Simulation summary

We ran a tunnelling model on HSE06 with spin–orbit coupling on In for Si in plane 3 (site 4, with 4 Si as neighbours) at a contact of amorphous Ti0.50Si0.50 on Si, sample 14 and found that its base-10 logarithm of the contact resistivity in Ω·cm² is -8.72. When Si-site P at the junction of amorphous Ti₀.₅₀Si₀.₅₀ with Si (sample no. 17, layer 2, site no. 4, local environment: 3 Ti, 3 Si) is calculated with a tunnelling model on r²SCAN (VASP, relaxed), the base-10 logarithm of the contact resistivity in Ω·cm² is -9.30.